α-cristobalite SiO2(101) surface with 4.9 single silanol groups per nm², band of the symmetric C-H stretch of CH2 bonded to two C (one mode per cell) at the reacting site before the step O-Ru(EtCp)* + N2H4 → O-Ru(NHNH2)* + EtCpH (earlier: Ru(EtCp)(dmpd) binds at O-H and loses dmpd as Hdmpd; dmpd = 2,4-dimethylpentadienyl), supercell cross-section 1.6 nm² / r2SCAN+rVV10 (remark: not checked against measurements) / infrared intensity (per cell, field normal to the surface) 0.7 km/mol
β-Si3N4(0001) with 6.0 NH2/nm² and 6.0 NH/nm², band of the C-C stretch of CH3 bonded to C (mixed with the rock of CH3 bonded to C; skeletal bend at C bonded to three C and N; the highest in wavenumber of 3 such; 4 modes per cell) at the reacting site after the step N-H* + Mo(NtBu)2(NMe2)2 → N-Mo(NtBu)2(NMe2)* + HNMe2, supercell cross-section 1.5 nm² / DFT-PBEsol (remark: not checked against measurements; the product may have lower forms) / infrared intensity (per cell, field normal to the surface) 7.3 km/mol
amorphous InGaZnO4 with 6.9 OH per nm², band of the Si-H stretch of SiH2 bonded to two O (the lower in wavenumber of 2 such; one mode per cell) at the reacting site after the step O-H* + O-SiH3* → (O)2SiH2* + H2 (earlier: SiH3(NiPr2) binds at O-H and loses NiPr2 as HNiPr2), 1.2 nm² cell / DFT-PBEsol (remark: not checked against measurements; one small patch, and a learned potential made the glass; the product may have lower forms) / infrared intensity (per cell, field normal to the surface) 11 km/mol
surface-hydroxylated α-Al2O3(0001) with bridge-bonded OH at an areal density of 15.3 nm⁻², band of the bend of OH bonded to two Al (the 2nd highest in wavenumber of 3 such; one mode per cell) at the reacting site after the step O-H* + SiPh(OMe)3 → O-SiPh(OMe)2* + MeOH, supercell cross-section 1.4 nm² / DFT-PBEsol (remark: not checked against measurements; the product may have lower forms; rough, from few k-points) / infrared intensity (per cell, summed over both in-plane directions) 290 km/mol
clean Rh(111), band of the antisymmetric C-H stretch of CH2 bonded to C and Rh (one mode per cell) at the reacting site after the step ZnEt2 → ZnEt* + Et*, supercell cross-section 1.0 nm² / DFT-PBEsol (remark: not checked against measurements; the product may have lower forms) / infrared intensity (per cell, field normal to the surface) 0.0 km/mol
clean Ru(0001), band of the umbrella of CH3 bonded to O (one mode per cell) at the reacting site before the step OMe* → O* + CH3* (earlier: OMe is adsorbed alone), supercell cross-section 1.0 nm² / rev-vdW-DF2 (remark: not checked against measurements) / infrared intensity (per cell, field normal to the surface) 0.6 km/mol
bare Ir(111), band of the antisymmetric C-H stretch of CH3 bonded to Ir (2 modes per cell) at the reacting site before the step Me* + H* → CH4 (earlier: CH4 dissociates at a bond to H), 1.0 nm² cell / rev-vdW-DF2 (remark: not checked against measurements) / infrared intensity (per cell, field normal to the surface) 0.0 km/mol
NH-terminated TiN(111), with NH occupying all the next-layer N sites, band of the symmetric Mo-O stretch of O bonded to Mo (one mode per cell) at the reacting site after the step N-H* + MoO2Cl2 → N-MoO2Cl* + HCl, supercell cross-section 0.9 nm² / rev-vdW-DF2 (remark: not checked against measurements; an idealized termination; the product may have lower forms) / infrared intensity (per cell, field normal to the surface) 18 km/mol
Si(100)-(2×1), with one H on each dimer atom, band of the bend of SiH bonded to three Si (6 modes per cell) at the reacting site after the step Si-H* + Mo(NtBu)2(NMe2)2 → Si-Mo(NtBu)2(NMe2)* + HNMe2, 1.2 nm² cell / rev-vdW-DF2 (remark: not checked against measurements; the product may have lower forms) / infrared intensity (per cell, field normal to the surface) 1.1 km/mol
4H-SiC(0001) surface with each topmost Si atom terminated by one H, band of the Si-H stretch of SiH bonded to three C (5 modes per cell) at the reacting site before the step Si-H* + Hf(NMe2)4 → Si-Hf(NMe2)3* + HNMe2, supercell cross-section 1.0 nm² / DFT-PBEsol (remark: not checked against measurements; rough, from few k-points) / infrared intensity (per cell, summed over both in-plane directions) 0.0 km/mol
OH/H-terminated AlN(10-10) (one OH on each surface Al, one H on each surface N), band of the N-H stretch of weakly hydrogen-bonded NH bonded to three Al (one mode per cell) at the reacting site before the step O-H* + HfCl4 → O-HfCl3* + HCl, supercell cross-section 0.9 nm² / rev-vdW-DF2 (remark: not checked against measurements) / infrared intensity (per cell, field normal to the surface) 18 km/mol
clean Mo(110), band of the umbrella of CH3 bonded to C (the higher in wavenumber of 2 such; 2 modes per cell) at the reacting site after the step Ru(dmbd)(CO)3 → Ru(dmbd)(CO)2* + CO* (dmbd = 2,3-dimethylbutadiene), supercell cross-section 1.1 nm² / DFT-PBEsol (remark: not checked against measurements; the product may have lower forms) / infrared intensity (per cell, field normal to the surface) 0.7 km/mol
In0.5Ga0.5P(001)(2×2)-H, band of the antisymmetric C-H stretch of CH3 bonded to Zn (2 modes per cell) at the reacting site after the step Zn(CH3)2(g) + H* → ZnCH3* + CH4(g) (at a surface P atom; with one H on each dimer), supercell cross-section 1.3 nm² / DFT-PBEsol (remark: not checked against measurements; the product may have lower forms) / infrared intensity (per cell, field normal to the surface) 0.6 km/mol
amorphous HfO2 surface with 6.7 OH groups per nm², band of the symmetric Mo-O stretch of O bonded to Hf and Mo (mixed with the bend of OH bonded to two Hf; 2 modes per cell) at the reacting site after the step O-H* + MoO2Cl2 → O-MoO2Cl* + HCl, supercell cross-section 1.2 nm² / DFT-PBEsol (remark: not checked against measurements; one small patch, and a learned potential made the glass; the product may have lower forms; rough, from few k-points) / infrared intensity (per cell, summed over both in-plane directions) 380 km/mol
H-terminated Ge(100)-(2×1) (one H per dimer atom), band of the antisymmetric C-H stretch of CH3 bonded to C (6 modes per cell) at the reacting site after the step Ge-H* + Hf(NEtMe)4 → Ge-Hf(NEtMe)3* + HNEtMe, supercell cross-section 1.3 nm² / r2SCAN+rVV10 (remark: not checked against measurements; the product may have lower forms) / infrared intensity (per cell, field normal to the surface) 29 km/mol
hydroxyl-terminated hexagonal La2O3(0001) with a surface OH density of 10.0 nm⁻², band of the O-H stretch of weakly hydrogen-bonded OH bonded to Hf and two La (one mode per cell) at the reacting site before the step O-H* + O-HfCl3* → (O)2HfCl2* + HCl (earlier: HfCl4 binds at O-H and loses Cl as HCl), supercell cross-section 1.2 nm² / rev-vdW-DF2 (remark: not checked against measurements; one of several forms of this termination) / infrared intensity (per cell, field normal to the surface) 6.8 km/mol
hydroxylated monoclinic ZrO2(001), with 7.5 bridging OH per nm², band of the bend of OH bonded to two Zr (mixed with the antisymmetric Zr-O stretch of OH bonded to two Zr; the 4th highest in wavenumber of 4 such; one mode per cell) at the reacting site after the step O-H* + HfCl4 → O-HfCl3* + HCl, 1.1 nm² cell / rev-vdW-DF2 (remark: not checked against measurements; the product may have lower forms; less sure, as it couples to atoms that were held) / infrared intensity (per cell, field normal to the surface) 2.4 km/mol